Interstitial Cu in α-TeO2 [P41212] was studied in DD-RSH-CAM (remark: a lower state may be missing; less sure for a partly filled d or f shell; the carriers may be the host's own; a charge may not be stable; the host's gap may be too wide; this method missed its lab check), where its transition level above valence band (+3/+2) equals 0.31 eV.
Within PBEsol on HSE06 geometries, Co$_{i}$ in zinc-blende Si$_{0.5}$Ge$_{0.5}$ [F$\bar{4}$3m, #216] (an ordered alloy, charge 0, spin 3/2, about Td symmetry, nucleus: Ge with 4 Si at 2.40 to 2.43 Å and 1 Co at 2.80 Å, 2.8 Å from the atom with the most spin, mean of 6 alike) (remark: not a gapped ground state in this method; the isotropic part lacks core polarization) is found to have an isotropic ⁷³Ge hyperfine coupling a of -5.56 MHz and an axial ⁷³Ge hyperfine coupling b (A∥ = a + 2b) of 0.29 MHz.
Within rev-vdW-DF2, the band of the bend of OH bonded to Ga and In (the higher in wavenumber of 2 such; one mode per cell) at the reacting site after the step O-H* + O-MoO2Cl* → (O)2MoO2* + HCl (earlier: MoO2Cl2 binds at O-H and loses Cl as HCl) on amorphous InGaZnO4 with 6.9 OH per nm² (1.2 nm² cell) (remark: not checked against measurements; one small patch, and a learned potential made the glass; the product may have lower forms) is found to have an infrared intensity (per cell, field normal to the surface) of 2.9 km/mol.
an isolated Mn adatom on Cu(110) was studied in transition-state theory on PBEsol with r²SCAN+rVV10's prefactor (remark: the same calculation in r2SCAN+rVV10 missed its lab check on barriers; only a scale, as the barrier is under 3 kT), where its rate per path of hopping in the easiest direction (400 °C) equals 1.1e+11 s⁻¹.